DFT results

Compound; Space group; Case; Functional; Remark; Result
orthorhombic ordered SnS1.5Se0.5; Imm2; -; GGA-PBEsol; -; average volume per atom 24 Å3/atom
tetragonal magnesium indium selenide (MgIn2Se4); P-42m; -; GGA-PBEsol; -; average volume per atom 28 Å3/atom
rhombohedral NbTi2C2; R-3m; -; r²SCAN; -; "mean density of states in a window of roughly ±0.2 eV centred on EF 0.750 states/eV per atom; Drude plasma energy ħω_p averaged over directions 3.456 eV; ħω_p,ab 3.274 eV; free-carrier plasma energy in the c direction 3.793 eV; ρ × λ (directional average) 11.66 10⁻¹⁶ Ω m²; basal-plane resistivity scaling figure of merit (ρ0λ) 12.02 10⁻¹⁶ Ω m²"
tetragonal SrFeCoSi2; I-4m2; +1.5% biaxial strain in the (001) plane; HISS; -; average volume per atom 17 Å3/atom
MgSc2O; R3m; -; GGA-PBEsol; without LO-TO splitting; highest optical phonon frequency at Γ 444 1/cm
Sr3Sc2O6; I4/mmm; +2.4% biaxial strain in the (001) plane, other dimensions held; r²SCAN; -; "average nearest-neighbor distance 2.157 Å; shortest Sr nearest-neighbour distance 2.427 Å; largest Sr–ligand distance in the first coordination shell 2.673 Å"
trigonal CsLiGeF6; P312; -; LDA; -; CBM effective mass 0.61 m0
rhombohedral InGa2B2P5; R3m; -; SCAN+rVV10; -; CBM effective mass 0.32 m0
tetragonal Li2TlGaSe4; I-4; -; SOGGA; doubtful: it includes the strain energy of another functional's geometry; enthalpy of formation -0.7 eV/atom
MoPt3; Pm-3m; -; LDA; -; magnetic moment 0.0 μB/atom
LaPdMnGe2; I-4m2; -1% biaxial strain in the (110) plane; LDA; -; magnetic moment 0.7 μB/atom
trigonal CsGaCdBr6; P312; -; mBEEF; doubtful; hole conductivity effective mass (directional harmonic mean) 2.920 m0